{"formula": "TlWBr₆", "sg": "C2/c, monoclinic", "xc": "r²SCAN+U+rVV10", "E_form [eV atom⁻¹]": -0.62}
{"formula": "ZnO", "sg": "P3m1, trigonal", "xc": "r²SCAN", "mean force-constant self-term for Zn [N/m]": 176, "mean force-constant self-term for O [N/m]": 205}
{"formula": "pyrite-type GeN₂", "xc": "r²SCAN", "frequency of the highest phonon mode [1/cm]": 983, "average phonon frequency [1/cm]": 539, "Debye characteristic temperature from the first moment of the phonon spectrum [K]": 1033, "largest gap in the vibrational density of states (VDOS) [1/cm]": 198, "zero-point vibrational energy [meV per atom]": 100.2, "constant-volume specific heat capacity at 298 K [J/(g K)]": 0.441}
{"formula": "GaAl(BO3)2", "sg": "R-3", "xc": "r²SCAN", "square root of the c-axis mean-square displacement (MSD) of O at 298 K [Å]": 0.069, "root mean square atomic displacement (O, ⊥ c, 298 K) [Å]": 0.057}